First-principles data

Holes in MgHgSe2 (P3m1) was studied in r²SCAN + SOC (remark: The undoped crystal's own electrons and holes change the coefficient by 10 μV/K or more up to 10¹⁸ per cm³ at 600 K and up to 10¹⁹ at 900 K, and the second set's often at heavier doping and lower temperature too. Those values, of which some even have their sign reversed, hang on the gap, and on giving electrons and holes the same relaxation time. r2SCAN usually makes a gap too narrow. HSE06 gives these bands a gap of 1.03 eV), where its maximum S²σ/τ at 300 K equals 6.8 ×10¹⁰ W/(m K² s), its maximum S²σ/τ at 600 K equals 20 ×10¹⁰ W/(m K² s) and its maximum S²σ/τ at 900 K equals 36 ×10¹⁰ W/(m K² s).
Within r²SCAN+rVV10, monoclinic MnPSe3 (C2/m, No. 12) (for T = 600 K) is found to have a κ_L along a in a single 100 nm grain of 1.8 W/m-K, a lattice thermal conductivity along the b axis within a single 100 nm grain of 1.8 W/m-K and an intragranular κ_lat along the c axis (grain size 100 nm) of 0.56 W/m-K.
monoclinic Ca2BiF (P2_1/c, No. 14) (for T = 300 K) was studied in r²SCAN+rVV10, where its phonon thermal conductivity along the a axis equals 1.6 W/m-K, its phonon thermal conductivity along b equals 1.7 W/m-K and its κ_lat (c axis) equals 1.4 W/m-K.
Within DFT (r2SCAN), tetragonal Sr2Au3ZnGe4 (P-4m2, No. 115) is found to have a ρ (I ∥ a) at 300 K of 25 μΩ·cm and an electrical resistivity along the c axis at 300 K of 57 μΩ·cm.